Simulation summary

formula & case & functional & remark & shortest bond from adsorbate C to surface W [Å] \\
\hline
CO adsorbed on bare tetragonal W2N(001), of the β-Mo2N type & coverage 0.68 per nm², intact & vdW-DF2 & the surface is metastable, as it has a lower form & 2.06 \\